DFT results

NaAcNbN$_{3}$ (space group C2/c) by DFT-r2SCAN → mean net atomic charge of Na from Bader analysis 0.83 e, mean net atomic charge of Ac from Bader analysis 2.05 e, mean net atomic charge of Nb from Bader analysis 2.28 e, mean net atomic charge of N from Bader analysis -1.72 e
Mg$_{3}$Ga$_{4}$ (space group Immm) by DFT-r2SCAN → mean net atomic charge of Mg from Bader analysis 1.52 e, mean net atomic charge of Ga from Bader analysis -1.14 e
ScNbZn$_{6}$ (space group P4/mmm) by DFT-r2SCAN → mean net atomic charge of Sc from Bader analysis 1.47 e, mean net atomic charge of Nb from Bader analysis 0.78 e, mean net atomic charge of Zn from Bader analysis -0.37 e
CsKWF$_{6}$ (space group P$\bar{3}$1c) by r²SCAN+U → mean net atomic charge of Cs from Bader analysis 0.95 e, mean net atomic charge of K from Bader analysis 0.91 e, mean net atomic charge of W from Bader analysis 2.73 e, mean net atomic charge of F from Bader analysis -0.77 e
GdMg (space group P4/mmm) by DFT-r2SCAN → mean net atomic charge of Gd from Bader analysis 0.56 e, mean net atomic charge of Mg from Bader analysis -0.56 e
V2GaAl2 (space group C2/c) by DFT-r2SCAN → mean net atomic charge of V from Bader analysis 0.36 e, mean net atomic charge of Ga from Bader analysis -1.02 e, mean net atomic charge of Al from Bader analysis 0.15 e
La4Ni2Ru (space group I-42d) by DFT-r2SCAN → mean net atomic charge of La from Bader analysis 1.09 e, mean net atomic charge of Ni from Bader analysis -1.33 e, mean net atomic charge of Ru from Bader analysis -1.72 e
SrY$_{4}$S$_{6}$ (space group Cmcm) by DFT-r2SCAN → mean net atomic charge of Sr from Bader analysis 1.55 e, mean net atomic charge of Y from Bader analysis 1.88 e, mean net atomic charge of S from Bader analysis -1.51 e
La$_{2}$NiPtP$_{2}$ (space group P$\bar{6}$m2) by DFT-r2SCAN → mean net atomic charge of La from Bader analysis 1.62 e, mean net atomic charge of Ni from Bader analysis -0.33 e, mean net atomic charge of Pt from Bader analysis -0.96 e, mean net atomic charge of P from Bader analysis -0.98 e
Cs$_{2}$PbAt$_{2}$Cl$_{2}$ (space group I4/mmm) by r²SCAN+rVV10 → mean net atomic charge of Cs from Bader analysis 0.84 e, mean net atomic charge of Pb from Bader analysis 1.15 e, mean net atomic charge of At from Bader analysis -0.66 e, mean net atomic charge of Cl from Bader analysis -0.75 e
VCoNiRh (space group Pmmm) by DFT-r2SCAN → mean net atomic charge of V from Bader analysis 1.18 e, mean net atomic charge of Co from Bader analysis -0.09 e, mean net atomic charge of Ni from Bader analysis -0.31 e, mean net atomic charge of Rh from Bader analysis -0.78 e
Rb4U3O8(AsO4)2 (space group P21/m) by DFT-r2SCAN → mean net atomic charge of Rb from Bader analysis 0.89 e, mean net atomic charge of U from Bader analysis 3.06 e, mean net atomic charge of As from Bader analysis 2.80 e, mean net atomic charge of O from Bader analysis -1.15 e
Ca$_{2}$IrCu$_{3}$Ga$_{4}$ (space group P$\bar{4}$m2) by DFT-r2SCAN → mean net atomic charge of Ca from Bader analysis 1.40 e, mean net atomic charge of Ir from Bader analysis -1.16 e, mean net atomic charge of Cu from Bader analysis -0.47 e, mean net atomic charge of Ga from Bader analysis -0.06 e
Y3Ga4Al7 (space group C2/m) by DFT-r2SCAN → mean net atomic charge of Y from Bader analysis 1.50 e, mean net atomic charge of Ga from Bader analysis -2.10 e, mean net atomic charge of Al from Bader analysis 0.55 e
TaPdAl$_{2}$ (space group P4/mmm) by DFT-r2SCAN → mean net atomic charge of Ta from Bader analysis -0.28 e, mean net atomic charge of Pd from Bader analysis -1.80 e, mean net atomic charge of Al from Bader analysis 1.04 e
Sc$_{2}$CuAg (space group Fm$\bar{3}$m) by DFT-r2SCAN → mean net atomic charge of Sc from Bader analysis 1.52 e, mean net atomic charge of Cu from Bader analysis -1.40 e, mean net atomic charge of Ag from Bader analysis -1.65 e